DFT results

orthorhombic ordered Mg$_{0.2}$Cd$_{0.2}$Zn$_{0.6}$Te (100) [#44] (8.8 Å film) was studied in WC (remark: doubtful: it includes the strain energy of another functional's geometry), where its surface energy equals 0.4 J/m².
Within r2SCAN, monoclinic Ca$_2$Cu$_2$Sn (010) [#15] (11.2 Å film) is found to have a surface energy of 0.9 J/m².
Within r²SCAN+D3(BJ)-ATM, tetragonal Hf$_4$MgN$_5$ (001) [#87] (8.9 Å film) (remark: doubtful: it includes the strain energy of another functional's geometry) is found to have a surface energy of 1.8 J/m².
Within SOGGA, a (100)-oriented surface of Ca1 N1 O2 Ta1 [I4/mcm] (10.9 Å thick) (remark: doubtful: it includes the strain energy of another functional's geometry) is found to have a surface energy of 1.3 J/m².
Within PET-OMat-S (machine-learned potential), hexagonal GeNaSb (10-10) [#186] (3.5 Å film) is found to have a surface energy of 0.4 J/m².
Within PET-OMAD-S (machine-learned potential), the (100) surface of Pd4Au3Sn [I4/mmm] (6.3 Å film) is found to have a surface energy of 1.4 J/m².
hexagonal GaMg (11-20) [#187] (7.9 Å film) was studied in PBEsol, where its surface energy equals 0.7 J/m².
Within LDA, orthorhombic Ga$_2$STe$_2$ (100) [#44] (6.2 Å film) (remark: doubtful: it includes the strain energy of another functional's geometry) is found to have a surface energy of 0.5 J/m².